Crystal & Space group & System & Method & Remark & Result \\
\hline
monoclinic hafnia & - & F-Sr pair (F$_{\mathrm{i}}$–Sr$_{\mathrm{Hf}}$) & hybrid DFT (HSE06) & Sr_Hf–F_i(-1) can rearrange into a lower defect; the host may rearrange around Sr_Hf–F_i(-1); Sr_Hf–F_i can rearrange into a lower defect & metastable ε(-1/-2) − E$_v$ 2.60 eV; metastable E$_c$ − ε(-1/-2) 3.09 eV \\
In$_2$MgN$_2$(0001) surface & R-3m & In termination above N, from the bulk band edges & hybrid DFT (HSE06) & - & IP 5.5 eV \\